Calculated properties

Calculations on Ga3Al2BAs6 (space group P3m1) (+0.8% biaxial strain in the (0001) plane) with DFT-HSE06 yield a cell length a of 3.952 Å, a c lattice constant of 19.22 Å, a mass per unit volume of 4.621 g/cm³, a mean nearest-neighbour distance of 2.367 Å, a shortest bond length from As to its first coordination sphere of 2.061 Å and a longest center-to-vertex distance in the As coordination polyhedron of 2.467 Å.